We ran HISS+SOC on Tl2BaSe2O8 in R-3m, rhombohedral and found that its bulk elastic modulus is 27 GPa.
When NiCo4Fe5 in P4/m, tetragonal is calculated with optPBE-vdW, the density of electronic states g(E) within roughly 0.2 eV on either side of the Fermi level is 0.994 states/eV per atom, the DOS spin polarization near E_F is -72.44 % and the largest on-site spin moment is 2.664 μB.
When Cd6S2SeTe3 in C2/m, monoclinic is calculated with DFT-PBEsol, the volume is 23.6 Å^3/atom.
When Cu6Ta7 in R-3m, rhombohedral (+1% (0001) biaxial strain) is calculated with DFT-r2SCAN, the volume is 15.1 Å^3/atom.
We ran DFT-r2SCAN on CdNa2Br4 in Cmmm, orthorhombic and found that its electron effective mass m* is 0.39 mₑ.
We ran DFT-PBEsol on BaCdTiSe4 in P21/m (on the lattice of BaSrTiSe4) (remark: doubtful: a control may not isolate what it is meant to, or may not be quite as described) and found that its electron effective mass m* is 0.88 mₑ.
In experiments on Fe1.5Ge (alloy, Ni2In type, P63/mmc), the saturation moment per atom is 0.84 μB. We ran DFT-r2SCAN on Fe3Ge2 in R-3m, rhombohedral (parallel spin configuration) and found that its net magnetic moment μ is 1.34 μ_B/atom.
Experiment gives Pt (Fm-3m) a Poisson's ratio of 0.387 (polycrystal, 291 K, cast). Experiment gives Pt (fcc, Fm-3m) a shear modulus of 61 GPa (commercial purity), a Young's modulus of 170 GPa (293 K) and a longitudinal speed of sound of 4080 m/s (293 K). Experiment gives Pt (phase not stated) a transverse speed of sound of 1670 m/s, or 1.67 km/s (from measured elastic properties). We ran CHGNet 0.3.0 (machine-learned potential) on Pt in R-3m, rhombohedral and found that its G_VRH is 24.74 GPa, its Young's modulus E in the Hill approximation is 71.63 GPa, its E − E_fcc is 2.87 meV per atom, its Poisson's ratio (Hill) is 0.448, its speed of sound (longitudinal, polycrystalline) is 3.562 km/s and its v_t (polycrystal) is 1.096 km/s.
We ran DFT-HSE06 on Ca3Y2MoO9 in P-3m1 and found that its calculated lowest direct bandgap is 3.561 eV.
We ran OFR2 on CoFeRh8 in Cmmm, orthorhombic and found that its net magnetic moment μ is 0.52 μ_B/atom.
We ran DFT-PBEsol on BaCu3InS4 in Ama2 and found that its E_form is -0.78 eV/atom.
We ran HSE06+D3(BJ) on C12H16CdN2S8 in C2/m, monoclinic (+1.6% (010) biaxial strain) (remark: doubtful) and found that its hole conductivity effective mass (directional harmonic mean) is 2.962 mₑ.
When ZrTa3O6 in R-3 is calculated with DFT-HSE06, the crystallographic density D_x is 8.698 g/cc, the nearest-neighbor distance averaged over all atoms is 2.047 Å, the lattice parameter a is 8.150 Å, the c-axis length is 14.54 Å and the mean distance between the tantalum site and the 5 closest atoms is 2.135 Å.
We ran DFT-r2SCAN on Ca2Ag2GaSn3 in Cm (at 0.5 GPa) and found that its volume is 23.6 Å^3/atom.
When BaSr2CaSb2O in I4mm is calculated with DFT-PBEsol, the volume is 30.2 Å^3/atom.
We ran DFT-PBEsol on Cu3AuSn6 in R-3m and found that its lowest Γ-point phonon frequency excluding acoustic modes (imaginary reported as negative) is 39.58 cm⁻¹.